Calculated properties

When the point defect Ge_As× in Ge3As4 in P-43m, no. 215 (28-atom cell) is calculated with PBE, the mean outward displacement of first-shell atoms from the defect site is -0.044 Å and the largest displacement magnitude among host-lattice atoms is 0.050 Å.
We ran PBE+D3(BJ) on a neutral S vacancy (site 3 of 4) in TiZrS4 in P3m1 (24-atom cell) and found that its mean outward displacement of first-shell atoms from the defect site is 0.262 Å and its largest displacement magnitude among host-lattice atoms is 0.265 Å.
We ran LDA on a neutral C vacancy in 3C-SiC in F-43m (54-atom cell) and found that its mean outward displacement of first-shell atoms from the defect site is 0.020 Å and its largest displacement magnitude among host-lattice atoms is 0.020 Å.
When a neutral Ge-on-Si antisite (site 1 of 2) in SnSi2Ge3 in P3m1 (24-atom cell) is calculated with PBEsol, the mean outward displacement of first-shell atoms from the defect site is 0.039 Å and the largest displacement magnitude among host-lattice atoms is 0.048 Å.
We ran PBE on the point defect V_O× (next to 3 Mg and 3 Zn) in Mg3ZnO4 in R-3m, no. 166 (32-atom cell) and found that its mean outward displacement of first-shell atoms from the defect site is -0.037 Å and its largest displacement magnitude among host-lattice atoms is 0.133 Å.
When the point defect V_Zn× (site 3 of 4) in MgZn4O5 in Cm, no. 8 (30-atom cell) is calculated with PBE, the mean outward displacement of first-shell atoms from the defect site is 0.228 Å and the largest displacement magnitude among host-lattice atoms is 0.252 Å.
When the point defect Mg_Zn× (site 2 of 2) in Mg3CdZn2Se6 in P3m1, no. 156 (36-atom cell) is calculated with r2SCAN, the mean outward displacement of first-shell atoms from the defect site is 0.084 Å and the largest displacement magnitude among host-lattice atoms is 0.089 Å.
We ran PBEsol on a neutral Al vacancy (site 1 of 2) in Al3In in I4/mmm (36-atom cell) and found that its mean outward displacement of first-shell atoms from the defect site is -0.028 Å and its largest displacement magnitude among host-lattice atoms is 0.223 Å.
When the point defect V_K× in K2TaNbO6 in P4/mmm, no. 123 (30-atom cell) is calculated with LDA, the mean outward displacement of first-shell atoms from the defect site is 0.029 Å and the largest displacement magnitude among host-lattice atoms is 0.061 Å.
When a neutral Ti vacancy in rhombohedral BaTiO3 in R3m (35-atom cell) is calculated with PBEsol, the mean outward displacement of first-shell atoms from the defect site is 0.270 Å and the largest displacement magnitude among host-lattice atoms is 0.283 Å.
We ran PBEsol on the point defect V_Al× (site 1 of 2) in BaSrAl2As2 in Pm, no. 6 (24-atom cell) and found that its mean outward displacement of first-shell atoms from the defect site is 0.037 Å and its largest displacement magnitude among host-lattice atoms is 0.409 Å.
When the point defect V_O× (site 2 of 6) in Mg2CdZn3O6 in P3m1, no. 156 (48-atom cell) is calculated with PBEsol, the mean outward displacement of first-shell atoms from the defect site is -0.019 Å and the largest displacement magnitude among host-lattice atoms is 0.201 Å.